Computed values

rev-vdW-DF2 run on hydroxylated m-HfO2(-111) surface (OH coverage: 2.3 nm⁻² terminal, 2.3 nm⁻² bridging), band of the antisymmetric Hf-O stretch of O bonded to three Hf (mixed with the antisymmetric Hf-O stretch of O bonded to two Hf; skeletal bend at Hf bonded to seven O; one mode per cell) at the reacting site after the step (O)2HfCl2* + H2O → (O)2HfCl(OH)* + HCl (earlier: HfCl4 binds at O-H and loses Cl as HCl, then the grafted group loses Cl as HCl to another O-H), simulation cell of 1.3 nm² (remark: such values missed their lab check in r2SCAN+rVV10; the product may have lower forms) finished: harmonic normal-mode frequency = 822 cm-1
r2SCAN+rVV10 run on α-quartz SiO2(0001) with 9.7 geminal silanols per nm², band of the Si-O stretch of OH bonded to Si (mixed with the motion of the slab's own bonds; the higher in wavenumber of 2 such; one mode per cell) at the reacting site after the step O-H* + SiMe3(NMe2) → O-SiMe3* + HNMe2, 1.4 nm² cell (remark: such values missed their lab check in r2SCAN+rVV10; the product may have lower forms) finished: harmonic normal-mode frequency = 1012 cm-1, ω_harm (D in place of H) = 980 cm-1
rev-vdW-DF2 run on H/Si(001)-(2×1) (fully covered apart from the reacting sites), band of the bend of GeH bonded to Ge and two Si (2 modes per cell) at the reacting site before the step Br* + H* → HBr(g) (at the two atoms of one dimer (Ge-Br and Ge-H)), simulation cell of 2.4 nm² finished: intensity-weighted harmonic frequency ΣI_iω_i/ΣI_i = 532 cm-1
rev-vdW-DF2 run on bare Rh(111), band of the in-plane vibration of H bonded to three Rh (the lower in wavenumber of 2 such; one mode per cell) at the reacting site before the step OMe* + H* → MeOH (earlier: MeOH dissociates at a bond to H), 1.0 nm² cell (remark: such values missed their lab check in r2SCAN+rVV10) finished: harmonic normal-mode frequency = 690 cm-1